First-principles data

| Compound | Space group | System | Theory | Result | lab value |
|---|---|---|---|---|---|
| corundum-type Cr₂O₃ | - | - | r²SCAN | D_calc 5.24 g/cm^3; formation energy with respect to competing phases -154 meV atom⁻¹; crystal binding energy relative to isolated atoms 5.53 eV/atom | density = 5.2 g/cm³ (hexagonal), cohesive energy = 2680.4 kJ/mol, or 5.5561 eV per atom (298.15 K, atomisation enthalpy at 298 K) |
| Na2Mo2O7 | C2/m | - | PBEsol | elastic shear modulus 15 GPa; Young's modulus 39 GPa | - |
| Cd₂TeO₅ | C2/c | - | r²SCAN | net magnetization 0.00 μB/atom | - |
| Ti2Ta2O9 | C2/c | - | DD-r2SCANH with spin-orbit coupling | calculated band gap Eg 4.28 eV | - |
| ZrPt5Al | Cmmm | (131) surface | r²SCAN | surface energy 2.00 J m-2 | - |
| MgCd₂BeTe₄ | I4̄ | - | PBEsol | D_calc 5.25 g/cm^3; formation energy with respect to competing phases 24 meV atom⁻¹ | - |
| ZnSnAsP | I2₁2₁2₁ | - | HSE06 | calculated band gap Eg 1.20 eV | - |
| Rb4Tl2PbHg8CdS16 | F222 | - | r²SCAN | average volume per atom 29.5 A^3/atom | - |
| ScZrW₃C₅ | Pmn2₁ | dilute Cu dopant | r²SCAN | copper heat of solution 3.12 eV; Cu solution enthalpy at saturation 3.12 eV; relaxation volume of the Cu solute 8.4 Å³; enthalpy of solution at saturation relative to that from the pure element 0.00 eV | - |
| NaTl₄In₅Se₁₀ | R3̄m | - | HSE06 | calculated Eg (direct) 1.27 eV; calculated Eg^SOC 0.58 eV | - |
| BaAg₂TiS₄ | I222 | - | r2SCAN+rVV10 | D_calc 4.65 g/cm^3; formation energy with respect to competing phases 18 meV atom⁻¹; crystal binding energy relative to isolated atoms 4.48 eV/atom | - |
| CsGaTe2 | C2/c | - | DD-r2SCANH with spin-orbit coupling | calculated band gap Eg 2.69 eV | - |
| Ba₂PbGe₂O₇ | P1̄ | - | r2SCAN+rVV10 | D_calc 5.80 g/cm^3; formation energy with respect to competing phases 75 meV atom⁻¹; crystal binding energy relative to isolated atoms 5.23 eV/atom | - |
| (010)-oriented NaYSiO₄ surface | Pnma | - | the study of adsorption in HSE06+D4 (starting from r2SCAN's structures) | E_ads(H) from HSE06+D4 0.85 eV | - |
| TiHg₂ | I4/mmm | - | r²SCAN | D_calc 12.58 g/cm^3; formation energy with respect to competing phases 44 meV atom⁻¹; crystal binding energy relative to isolated atoms 1.91 eV/atom; density of states at the Fermi energy 0.54 per eV per atom | - |
| LiBa₂YH₄O₂ | I4/mmm | - | r²SCAN | E_f -1.48 eV/atom | - |